LiMgPtGe (F-43m); r²SCAN; formation energy from the elements: -0.7 eV/atom
Ba2CuIrO6 (barium copper iridium oxide) (I4/m); r²SCAN; formation energy from the elements: -1.8 eV/atom